Computed values

With r2SCAN (VASP), we obtain for Cu_i at a (4,1)-type SF on the (0001) plane in SiC (silicon carbide) in P6₃mc (4H polytype, Zhdanov notation read toward the Si face, charge state +1, relative to its most stable bulk site on the lower-energy side of the polar fault) (remark: not checked against measurements; uncertain by about 0.005 eV from the potential step across the fault) an E_site (1.0 Å from the fault midplane toward the anion face, neighbors: 4 C) of 0.055 eV, a defect site energy at a distance of 1.0 Å from the central plane of the fault in the cation-face direction (coordination: 4 Si, 6 C) of 1.703 eV, a relative energy of the site coordinated by 4 C, 1.6 Å from the fault centre towards the cation-terminated face of 0.107 eV, an E_site (1.6 Å from the fault midplane toward the anion face, neighbors: 4 Si + 6 C) of 1.657 eV, an E_site (3.5 Å from the fault midplane toward the anion face, neighbors: 4 C) of 0.009 eV and an E_site (4.0 Å from the fault midplane toward the anion face, neighbors: 4 Si + 6 C) of 1.638 eV. With r2SCAN (VASP), we obtain for As-site Bi at the (111) ESF in GaAs (gallium(III) arsenide) in F-43m (q = 0, with respect to the same defect in the bulk) (remark: not checked against measurements) a site energy at 1.2 Å from the fault center toward the cation face (cubic stacking) of -0.004 eV, an E_site (hexagonal stacking, 2.0 Å from the fault midplane toward the anion face) of -0.030 eV, a site energy at 4.5 Å from the fault center toward the cation face (hexagonal stacking) of -0.029 eV, a site energy E_site in cubic (ABC) stacking at a distance of 5.3 Å from the central plane of the fault in the anion-face direction of -0.008 eV and a site energy E_site in cubic (ABC) stacking at a distance of 8.6 Å from the central plane of the fault in the anion-face direction of 0.000 eV. Calculations on Tl on Ga's site at the antiphase boundary on (110) in GaP in F-43m (after sliding sideways from the ideal structure, charge 0, relative to its site in the bulk) with PBEsol on rescaled r2SCAN geometries (VASP) (remark: not checked against measurements; the reference site may not be converged) yield a site energy ΔE with a coordination shell of 3 P and 1 Ga, 0.9 Å from the central plane of the planar defect of -0.238 eV and a site energy at 2.9 Å from the fault center with 4 P neighbors of -0.108 eV. With PBEsol on rescaled r2SCAN geometries (VASP), we obtain for a substitutional lead atom occupying the germanium site at the (0001) stacking fault of type I3 (T2) in Ge (germanium) in P6₃/mmc (q = 0, with respect to the same defect in the bulk) (remark: not checked against measurements) an E_seg (hexagonal stacking, 1.2 Å from the fault midplane) of -0.002 eV and a segregation energy in a cubic-stacked layer 2.1 Å from the fault centre of 0.036 eV.